Simulation summary

compound  space group  system  method  remark  result
Nb₂Co₃Al  Cmmm  -  r2SCAN meta-GGA  -  mass per unit volume 8.208 g/cm³; average nearest-neighbor distance ⟨dNN⟩ 2.478 Å; a-axis lattice constant 4.250 Å; b-axis lattice constant 13.30 Å; unit-cell parameter c 2.789 Å; Nb-site bond length averaged over the 8 nearest neighbours 2.640 Å
B2 cobalt aluminide  Pm-3m  +2.4% shear strain between [110] and [001]  rSCAN  -  N(E) within ~0.2 eV of EF 0.406 states/eV per atom; Fermi velocity averaged over the Fermi surface 3.108 10⁵ m/s; strain energy 3.746 meV per atom; shear stress σs 3.825 GPa
La₂Sc₂AlN₅  R3m  -  DFT (PBEsol)  -  lowest optical phonon frequency at Γ (imaginary shown as negative) -202.8 1/cm
NaAgO2  C2/c  -  DFT (PBEsol)  doubtful  electron band mass 1.39 m_e